At the DFT (PBEsol) level, a Zr-on-Y substitution in Y2TaPt9 (space group P4/mmm) (substitution level 1/4) shows a lattice constant a of 4.014 Å, a lattice constant c of 12.05 Å, a mean distance from the doped site to its 12 nearest neighbours of 2.845 Å and a change in volume per atom of -0.784 %. According to r2SCAN meta-GGA, Fe6InGaB (space group P-6) has a net magnetic moment of 1.69 μB per atom. According to r2SCAN meta-GGA, a neutral Co vacancy in MgLa2CoC (space group P4/mmm) (30-atom cell) has a density of states within about 0.4 eV of the Fermi level of 0.693 states/eV per atom. According to vdW-DF2, LaPtSbO6 (11-20) (space group P312) (film 7.9 angstroms in thickness) has an electron affinity of 5.57 eV. According to HISS, a N-on-O substitution (site 2 of 2) in MgIn2GeO6 (space group R3) (substitution level 1/24) has a calculated widest gap near the Fermi level of 3.613 eV, a calculated gap between filled and empty levels of 3.613 eV, a net spin moment of the cell of 1 μB and a largest spin moment on one atom of 0.704 μB. At the HISS level, a neutral Si vacancy in Ni3Si (space group I4/mmm) (32-atom cell) shows a density of states within about 0.4 eV of the Fermi level of 0.474 states/eV per atom. According to r2SCAN+rVV10, TiSn2S6 (space group P-31m) (remark: doubtful: it includes the strain energy of another functional's geometry) has a formation energy of -0.85 eV per atom. At the HSE06 hybrid DFT level, Ba3O2 (110) (space group I41md) (film 5.5 angstroms in thickness) shows a work function of 2.37 eV.